With vdW-DF-C09, we obtain for N substituting for O in IrO2 (space group Pa-3) (1 in 16) a N(E) within ~0.4 eV of EF of 0.555 states/eV per atom.

Calculations on Pb4SnTe5 (space group #71) with DFT-r2SCAN (remark: doubtful) yield a directionally averaged hole effective mass (harmonic mean) of 0.097 m₀.

Calculations on Zr2Fe3Si (space group #194) with PBEsol+DMFT yield a theoretical VBM–CBM gap of 0.0 eV.

Calculations on the WRu3CoSi5 (110) surface (space group #99) (6.2 Å film) with DFT-r2SCAN yield a γ_surf of 1.5 J/m2.